First-principles data

Hf3Te2 (hafnium telluride) (I4/mmm, tetragonal), [100] axis strained uniaxially by +1.5% by r2SCAN+D3(BJ) (remark: without LO-TO splitting) → highest zone-center phonon 176 cm-1
Ti2HgCl4 (C2/m) by HISS+SOC → calculated band gap 0.6 eV
Y-Sc-Au compound YScAu (I4mm, tetragonal) by SevenNet-l3i5 (machine-learned potential) → lowest optical phonon at the zone centre (negative if imaginary) 67.44 cm⁻¹
Sr2CdTeO6 (Fm-3m) by MACE-MPA-0 (machine-learned potential) (remark: without LO-TO splitting) → highest zone-center phonon 736 cm-1